Simulation summary

orthorhombic ordered Sn0.3125Ge0.6875 [Pmm2, no. 25], (010) plane strained biaxially by -1.5% by GFN1-xTB (tight binding) => total energy per atom referenced to zero strain 3.653 meV/atom, mean in-plane normal stress in the tension-positive convention -1.482 GPa
orthorhombic BaPbSn2O6 [Amm2, no. 38], (001) plane strained biaxially by -1% by DFT (PBEsol) => maximum first-shell bond length around oxygen 2.077 Å, relative change in the (001) interplanar spacing 0.697 %
tetragonal ordered Ba0.8Ca0.2O [I4/mmm, no. 139] by SevenNet-0 (machine-learned potential) => stiffness matrix element C44 27.91 GPa
monoclinic MnFe3 [C2/m, no. 12] by DFT (PBE) => atomic volume 10.9 A^3/atom
orthorhombic TaWRu2 [Pmmm, no. 47], at 20 GPa by AM05 => average DOS within approximately ±0.2 eV of the Fermi level 0.965 states/eV per atom, average band velocity magnitude at E_F 4.612 10⁵ m/s
monoclinic RuPd2NiSi8 [Cm, no. 8] by DFT (PBE) => atomic volume 15.2 A^3/atom
orthorhombic KLaHf2O6 [Pmm2, no. 25] by DFT (PBEsol) => atomic volume 13.7 A^3/atom
tetragonal Pb3Zr2S7 [I4/mmm, no. 139] by DFT (PBE) (remark: without LO-TO splitting) => top zone-centre optical mode 371 1/cm
hexagonal Ti9Nb [P-6m2, no. 187], ε_[0001] = +1.5%, uniaxial by DFT (PBEsol) => atomic volume 16.9 A^3/atom
orthorhombic MnFePtCo [Pmmm, no. 47], biaxially strained by +1% in the (100) plane, cell otherwise fixed by DFT (PBEsol) => average DOS within approximately ±0.4 eV of the Fermi level 1.152 states/eV per atom, largest atomic spin magnetic moment 2.811 μ_B
monoclinic Na2ZnS2 [P21/c, no. 14] by DFT-LDA => formation energy -1.12 eV atom⁻¹
tetragonal titanium(IV) selenide [P42/nmc, no. 137] by DFT (PBE) (remark: doubtful) => average DOS within approximately ±0.2 eV of the Fermi level 0.266 states/eV per atom
ordered InTe0.5Se0.5, two-dimensional crystal by PBE+D3(BJ) => lowest zone-center optical phonon frequency (negative if imaginary) 27.72 1/cm
tetragonal ordered AlP0.25As0.75 [I-42m, no. 121] by PBE+D3(BJ) => formation energy -0.48 eV atom⁻¹
double perovskite Ca2FeMoO6, biaxially strained by +3% in the (010) plane, cell otherwise fixed by DFT (PBEsol) (remark: doubtful) => total energy per atom referenced to zero strain 23.59 meV/atom, mean in-plane normal stress in the tension-positive convention 11.40 GPa
Cu4Cl3Br [P3m1] by r²SCAN+D3(BJ) => hole eff. mass (directional harmonic avg.) 0.962 m0
tetragonal Hf2ZrNbO8 [P-4m2, no. 115] by DFT (r2SCAN) (remark: doubtful: it includes the strain energy of another functional's geometry) => formation energy -3.49 eV atom⁻¹
monoclinic aluminum orthoniobate, lattice parameters set to GaNbO4 values by SCAN => hole eff. mass (directional harmonic avg.) 3.293 m0
monoclinic ordered Sc0.25Al0.25Ga0.5N [Pm, no. 6] by r²SCAN+D3(BJ) => calculated band gap 3.06 eV
hexagonal BaFe2Al9 [P6/mmm, no. 191], biaxially strained by -1.5% in the (0001) plane, cell otherwise fixed by MS2 (remark: doubtful) => average DOS within approximately ±0.4 eV of the Fermi level 0.505 states/eV per atom
NbTi3Si8 [Pmm2], +2% uniaxial strain along [100], other dimensions held by DFT (PBEsol) => average nearest-neighbor distance ⟨d_NN⟩ 2.514 Å, min. Si–1NN distance 2.404 Å, maximum first-shell bond length around silicon 3.089 Å
tetragonal InNaO [P4/mmm, no. 123] by DFT (PBEsol) => average DOS within approximately ±0.4 eV of the Fermi level 0.230 states/eV per atom
hexagonal PrZn5 [P6/mmm, no. 191] by DFT (PBE) => mass density 7.169 g cm⁻³, average nearest-neighbor distance ⟨d_NN⟩ 2.725 Å, lattice parameter along the a axis 5.415 Å, c-axis length 4.267 Å, average nearest-neighbor distance at the 18-coordinate Pr site 3.340 Å
monoclinic GaAl5PSb4As [Pm, no. 6], (100) plane strained biaxially by +1.5% by HSE06@PBE => calculated E_g (direct) 0.900 eV
Bi3SbSe2Te4, two-dimensional crystal, ε_biax = -0.75% in plane by PBE0@PBE => calculated band gap 2.06 eV
monoclinic ordered Hf0.5Zr0.5Si0.75Ge0.25 [Pm, no. 6] by DFT (PBEsol) => min. Zr–1NN distance 2.672 Å, maximum first-shell bond length around zirconium 2.960 Å
TaNbV2Ni2 [Amm2] by DFT (PBE) => atomic volume 14.1 A^3/atom
tetragonal TaWCo6 [P4/mmm, no. 123], ε_[110] = -1.2%, uniaxial by DFT (PBE) => atomic volume 11.7 A^3/atom
trigonal GaIn2N3 [P-3m1, no. 164] by PBE0@PBE => calculated E_g (direct) 1.882 eV
tetragonal ordered Hf0.5Ti0.5O2 [I-4m2, no. 119], (001) plane strained biaxially by -0.75% by DFT (PBE) => lattice parameter along the a axis 3.881 Å, c-axis length 10.25 Å, mass density 6.244 g cm⁻³, average nearest-neighbor distance ⟨d_NN⟩ 1.993 Å, min. O–1NN distance 1.982 Å, maximum first-shell bond length around oxygen 2.161 Å; vs measured: unstrained Hf0.5Ti0.5O2 (Pbcn): density 7.21 g/cm³
orthorhombic Cu3NbSe2S2 [Cmm2, no. 35] by DFT (r2SCAN) => formation energy -0.68 eV atom⁻¹
rhombohedral TiNiSi4 [R-3m, no. 166], +1% axial strain along [11-20] at fixed cross-section by DFT (PBEsol) => average DOS within approximately ±0.2 eV of the Fermi level 0.348 states/eV per atom, total energy per atom referenced to zero strain 1.040 meV/atom, σ_uniaxial (tensile > 0) 2.243 GPa